PBE0-D3(BJ)//ωB97X-D3(BJ) predicts that the gas-phase ion-pair formation e⁻ + Zn(allyl)Me → ZnMe⁺ + allyl⁻ + e⁻ (remark: not checked against measurements) has a minimum energy thermochemically required for the reaction at 0 K of 9.22 eV. PBE0-D3(BJ)//ωB97X-D3(BJ) gives dissociative electron attachment to gas-phase CoCl₂(OH₂) yielding Cl⁻ and CoCl(OH₂) (remark: not checked against measurements) a minimum energy thermochemically required for the reaction at 0 K of 0.32 eV. r²SCAN-D4//ωB97X-D3(BJ) predicts that the gas-phase dissociative electron attachment e⁻ + VO(OMe)3 → VO(OMe)2 + OCH3⁻ (remark: not checked against measurements) has a minimum energy thermochemically required for the reaction at 0 K of 2.42 eV. PBE0-D3(BJ)//ωB97X-D3(BJ) gives dissociative electron attachment to gas-phase AsS yielding S⁻ and As (remark: not checked against measurements) a minimum energy thermochemically required for the reaction at 0 K of 1.93 eV.